Calculated properties

Ta8AlGaGe2 [P422], +2.4% biaxial strain in the (001) plane, other dimensions held by r2SCAN meta-GGA → softest optical mode frequency at q = 0 (negative if unstable) 86.47 cm^-1
Y2Pt2Zn [Immm] by DFT (PBEsol) → softest optical mode frequency at q = 0 (negative if unstable) 83.60 cm^-1, electron-phonon coupling strength λ 0.357, electronic mean free path ℓ at 300 K 6.240 nm
ZnPbSeTe [P3m1] by DFT (PBEsol) (remark: without LO-TO splitting) → highest-frequency Γ mode without LO–TO splitting 196 cm^-1
ordered Mg0.2Zn0.8Se0.4Te0.6 [I-4m2], +1.2% strain applied along the [001] axis by SevenNet-l3i5 (machine-learned potential) → average volume per atom 28.0 A^3/atom